First-principles data

Task: estimate the DFT (LDA) result for AgBeCuGeTe4 (I-4, #82) (remark: doubtful: it includes the strain energy of another functional's geometry).
Answer: formation energy referenced to the I-42m phases of BeCu2GeTe4 and BeAg2GeTe4 -4.653 meV/atom